Simulation summary

| formula | space group | system | method | remark | result | expt. |
|---|---|---|---|---|---|---|
| Ni3Sn4 | C2/m | biaxially strained by -1% in the (100) plane | DFT (LDA) | - | density of states N(E) averaged over approximately EF ± 0.2 eV 0.384 states/eV per atom; elastic strain energy 2.253 meV atom⁻¹; mean biaxial stress (tension positive) -2.180 GPa | - |
| In8P5Sb3 | Pm | - | PBE+D3(BJ) | doubtful: it includes the strain energy of another functional's geometry | formation energy -0.08 eV/atom | - |
| Sr2PbTiO6 | P4mm | under uniaxial strain of +1% in the [100] direction | GLLB-SC | - | directionally averaged hole effective mass (harmonic mean) 1.968 mₑ | - |
| NbTi3O8 | Immm | - | DFT-PBEsol | - | volumetric mass density 4.712 g/cm^3; mean distance to the closest neighbouring atom 1.963 angstrom; lattice parameter a 5.929 angstrom; length of lattice vector b 6.559 angstrom; lattice constant c 6.607 angstrom; ⟨d⟩ from the Ti site to its 6 NNs 1.973 angstrom | - |
| MgCdTe2 | P3m1 | at p = 8 GPa | optB88-vdW | - | me* 0.14 mₑ | - |
| AlInO3 | R-3c | - | SevenNet-l3i5 (machine-learned potential) | - | formation energy -2.19 eV/atom | - |
| ZrNbO4 | P-4m2 | biaxially strained by -1.5% in the (001) plane | DFT-PBEsol | doubtful: the average over energy may be far from the value at the Fermi level itself, and can even change the other way | density of states N(E) averaged over approximately EF ± 0.2 eV 0.643 states/eV per atom | - |
| Mg2CdZnSe4 | Pm | - | DFT (LDA) | - | me* 0.11 mₑ | - |
| Ag3Cu2NiSn2 | Pmm2 | - | MACE-MPA-0 (machine-learned potential) | without LO-TO splitting | highest-frequency Γ mode without LO–TO splitting 170 cm⁻¹ | - |
| WSSe | P-3m1 | - | PBE+D3(BJ) | - | compression modulus 59 GPa | - |
| Fe3CoNi8 | Pmmm | (100) in-plane biaxial strain of -2.25%, no out-of-plane cell relaxation | DFT-PBEsol | - | density of states N(E) averaged over approximately EF ± 0.4 eV 0.825 states/eV per atom; spin polarization near EF -51.50 %; maximum local spin moment 2.748 μ_B; elastic strain energy 18.16 meV atom⁻¹; mean biaxial stress (tension positive) -12.79 GPa | - |
| Ni2In3 | P-3m1 | - | DFT-PBEsol | - | lattice parameter a 4.357 angstrom; lattice constant c 5.273 angstrom; volumetric mass density 8.848 g/cm^3; mean distance to the closest neighbouring atom 2.613 angstrom; minimum first-shell distance around Ni 2.610 angstrom; maximum first-shell Ni–neighbour separation r_max 2.922 angstrom | a = 4.387, c = 5.295 Å (δ', D5_13) |